| Compound | Case | Method | Remark | Result |
|---|---|---|---|---|
| isolated Tc⁰–Pt⁰ atom pair | lowest electronic state found, head-on collision, by centre-of-mass energy | scalar-relativistic r2SCAN | not checked against measurements; r2SCAN's free Tc atom has a configuration that isn't the lowest in CCSD(T); lacks spin-orbit coupling, which matters here | r_min(E = 1 eV) 1.787 Å; r_min(E = 3 eV) 1.730 Å; r_min(E = 10 eV) 1.603 Å; r_min(E = 30 eV) 1.414 Å; r_min(E = 100 eV) 1.182 Å |
| the gas-phase dissociation SiCl2(OH) → SiCl(OH) + Cl | - | PBE0-D3(BJ)//ωB97X-D3(BJ) | not checked against measurements | bond dissociation energy (BDE) at 0 K 2.87 eV |